Computed values

According to DFT (r2SCAN), ZrMoB2 (No. 38) has a volume of 12 Å³ per atom. At the DFT (r2SCAN) level, Rb4LiGaO4 (No. 23) shows a volume of 18 Å³ per atom. According to DFT (r2SCAN), La3ZnBr3 (Pm-3m) has a volume of 33 Å³ per atom. According to vdW-DF-cx, Pb2SnCl6 (No. 189) has a volume of 24 Å³ per atom. According to DFT (r2SCAN), Sr2HfSnO6 (No. 148) has a volume of 13 Å³ per atom. According to DFT (PBE), LiAg2HS2 (R3m) has a volume of 18 Å³ per atom. At the DFT (r2SCAN) level, LiPdBe2 (P4/mmm) shows a volume of 11 Å³ per atom. At the r2SCAN+rVV10 level, RbScTe4 (No. 125) shows a volume of 33 Å³ per atom.